Computed values

Q: What does GGA-PBEsol give for a single Ru adatom on Ta(110) with Ti in a quarter of its top layer (remark: the added element's arrangement is assumed)?
A: The shortest distance to an Ta atom at the transition state of the lowest-barrier hop is 2.36 Å, the vertical distance above the clean surface's outermost atom at the saddle of the minimum-barrier hop is 1.76 Å, the Bader charge at the saddle point of the lowest-barrier hop is -0.88 e and the magnitude of the Hirshfeld atomic spin population N↑ − N↓ of the adatom at the easiest hop's saddle point is 0.00 μ_B.

Task: estimate the rev-vdW-DF2 result for an adsorbed Co monomer on clean θ-TaN(0001) (Ta-terminated) (remark: functionals disagree on its spin).
Answer: shortest distance to an Ta atom at the transition state of the lowest-barrier hop 2.37 Å, vertical distance above the clean surface's outermost atom at the saddle of the minimum-barrier hop 1.81 Å, Bader charge at the saddle point of the lowest-barrier hop -0.56 e and magnitude of the Hirshfeld atomic spin population N↑ − N↓ of the adatom at the easiest hop's saddle point 1.25 μ_B